Calculated properties

DFT-LDA gives SrTiO3 (perovskite, 4 f.u.) with Y-for-Sr substitution (×2) and Sr vacancy (×1) (minimum-energy configuration among those sampled, fully optimized, Pm symmetry, a ≤ b ≤ c in pseudocubic notation, monodomain, clamped-cell response at 0 K) (remark: the same calculation in r2SCAN+rVV10 missed its lab check; the cell is polar, so this may be a frozen ferroelectric's response; omits the quantum motion that keeps real SrTiO3 non-polar) a dielectric constant along c between fields of ±1 MV/cm of 65.8, an induced polarisation along the c axis at 1 MV/cm of 5.74 μC/cm2 and an energy-storage density W at E = 1 MV/cm (E ∥ c) of 2.82 J/cm³. harmonic transition-state theory on RPBE//rev-vdW-DF2 predicts that the reaction Al(CH3CH(CH2)CH3)3* + CuI* → Al(CH3CH(CH2)CH3)3I* + Cu* on Al-terminated θ-CuAl2(001) (remark: only an estimate, as no saddle converged; further bonds break past the saddle) has a log10 of the forward rate coefficient in s⁻¹ per surface site at 200 °C, for unit coverages of the reactants of -7.6, a log10 of the forward rate coefficient in s⁻¹ per surface site at 300 °C, for unit coverages of the reactants of -4.3 and a log10 of the forward rate coefficient in s⁻¹ per surface site at 400 °C, for unit coverages of the reactants of -1.9.